Task: estimate the PET-MAD-S 1.6 (machine-learned potential) result for the (0001) surface plane of GaP (space group R-3m) (6.4 Å thick film).
Answer: surface energy σ 0.9 J m⁻²
Experimentally, GaP (zinc-blende, F-43m) has a surface energy of 1.9 J/m² ((110) face).

Q: What does rSCAN give for the (11-20) surface of HfSe (space group P-6m2) (7.0 Å film) (remark: doubtful: it includes the strain energy of another functional's geometry)?
A: The surface energy σ is 1.5 J m⁻².